Calculated properties

Task: estimate the RPBE//rev-vdW-DF2 result for cyclo[C(CH3)(O)CHCCCH]* → CH3C(O)CHCCCH* on Rh(100).
Answer: activation barrier from the adsorbed reactant 0.98 eV

Q: What does rev-vdW-DF2 give for the reaction HfH(cyclo[CCHCHCHCH])(Cp)* → Hf(cyclo[CCHCHCHCH])(Cp)* + H* on Hf/N-terminated HfN(100) (remark: this method missed its lab check)?
A: The activation barrier from the adsorbed reactant is 1.23 eV.

Task: estimate the RPBE//rev-vdW-DF2 result for the decomposition of *HCOOH to *HCO and *OH on CH2CHCHCH2-modified Ru(0001) (CH2CHCHCH2 coverage 2.0 nm⁻²) (1.02 nm² cell).
Answer: activation barrier from the adsorbed reactant 0.56 eV and energy of the transition state less that on the clean surface, both relative to the gas 0.13 eV

Task: estimate the rev-vdW-DF2 result for CH3CH2I* → CH2CH2I* + H* on Pt(111) (remark: this method missed its lab check; further bonds break past the saddle).
Answer: activation barrier from the adsorbed reactant 0.26 eV and energy of the transition state relative to the gas-phase reactant -0.95 eV

Q: What does rev-vdW-DF2 give for the reaction Al(CH3)* → Al* + CH3* on Al/Rh-terminated RhAl(110) precovered with 5.9 P per nm² (1.01 nm² cell) (remark: this method missed its lab check on clean surfaces' barriers; the surface itself rearranges; the barrier may be too low, as DFT didn't follow the whole path)?
A: The activation barrier from the adsorbed reactant is 1.43 eV, the reverse activation barrier from the separately adsorbed products is 1.32 eV and the energy of the transition state less that on the clean surface, both relative to the gas is -0.05 eV.

Q: What does optB88-vdW//rev-vdW-DF2 give for *PH2 → *PH + *H on Ni2Al3(10-11) (Al-terminated) (remark: the same calculation in rev-vdW-DF2 missed its lab check)?
A: The activation barrier from the adsorbed reactant is 0.86 eV.

Task: estimate the RPBE//rev-vdW-DF2 result for the loss of one H atom from adsorbed CH3CH2I to the Ir(111) surface, leaving CH2CH2I* and H*, at a CH2CHCH2 precoverage of 2.9 per nm² (1.03 nm² cell) (remark: the layer rearranges into a higher form than its reference, and a lower one may exist; further bonds break past the saddle; the reactant is unbound in this method, so this means little; the top lies below the separated reactants or products).
Answer: activation barrier from the adsorbed reactant 0.54 eV

Q: What does r2SCAN+rVV10//rev-vdW-DF2 give for the reaction Al(CH3)2Cl* → Al(CH3)2* + Cl* on Al-terminated θ-CuAl2(001) precovered with 2.2 dmap per nm² (1.83 nm² cell, dmap: 1-dimethylamino-2-propoxide) (remark: the same calculation in rev-vdW-DF2 missed its lab check on clean surfaces' barriers; the surface itself rearranges; getting through the layer probably has a higher barrier)?
A: The activation barrier from the adsorbed reactant is 0.64 eV and the energy of the transition state relative to the gas-phase reactant is -0.87 eV.

Task: estimate the rev-vdW-DF2 result for the reaction SiH3N(CH3)2* → N(CH3)2* + SiH3* on Si-terminated MnP-type RhSi(011) (axes b < a < c) precovered with 3.8 CH2CHCH2 per nm² (1.58 nm² cell) (remark: this method missed its lab check on clean surfaces' barriers; the layer rearranges into a higher form than its reference, and a lower one may exist; an adsorbed state may be short-lived; it may split as it lands; the layer has a lower arrangement that the search missed; only an estimate, as no saddle converged).
Answer: activation barrier from the adsorbed reactant 0.12 eV

Q: What does optB88-vdW//rev-vdW-DF2 give for the reaction AlH(N(CH3)2)2* → Al(N(CH3)2)2* + H* on Al-terminated D023-ZrAl3(110) (remark: the same calculation in rev-vdW-DF2 missed its lab check)?
A: The activation barrier from the adsorbed reactant is 0.40 eV and the energy of the transition state relative to the gas-phase reactant is -2.62 eV.

Q: What does optB88-vdW//rev-vdW-DF2 give for the reaction MoO2(acac)2* → MoO2(CH3C(O)CHC(CH2)O)(acac)* + H* on Mo(321) (acac: acetylacetonate) (remark: the same calculation in rev-vdW-DF2 missed its lab check; the barrier may be far too high, as the path may not begin at the reactant's lowest pose)?
A: The activation barrier from the adsorbed reactant is 0.62 eV.

Task: estimate the r2SCAN+rVV10//rev-vdW-DF2 result for *MoOI3 → *MoOI2 + *I on Mo5Si3(110) (Si-terminated) (remark: the same calculation in rev-vdW-DF2 missed its lab check; the barrier may be too low, as DFT didn't follow the whole path).
Answer: activation barrier from the adsorbed reactant 0.28 eV